{"formula": "Sb", "sg": "Pm-3m, cubic", "experiment": "Sb (R-3m): shear modulus = 19.3 GPa; Sb (rhombohedral, R-3m): Young's modulus = 78 GPa", "xc": "GGA-PBE", "average Fermi velocity [10⁵ m/s]": 15.82, "Hill-averaged shear modulus G_H [GPa]": 22.78, "Hill Young's modulus E_H [GPa]": 60.21, "C11 [GPa]": 140.1, "C12 [GPa]": 14.42, "C44 [GPa]": 9.67}
{"formula": "γ′-TiCo3", "xc": "GGA-PBEsol", "average Fermi velocity [10⁵ m/s]": 2.306, "largest atomic spin magnetic moment [μ_B]": 0.911, "Hill-averaged shear modulus G_H [GPa]": 95.53, "Hill Young's modulus E_H [GPa]": 246.3, "C11 [GPa]": 269.6, "C12 [GPa]": 157.0}
{"formula": "TiNbAl2", "sg": "P4/mmm, tetragonal", "xc": "PW91", "remark": "doubtful", "average Fermi velocity [10⁵ m/s]": 3.709}
{"formula": "EuSiSb2", "sg": "P3m1", "xc": "SCAN", "average Fermi velocity [10⁵ m/s]": 3.421, "largest atomic spin magnetic moment [μ_B]": 6.795}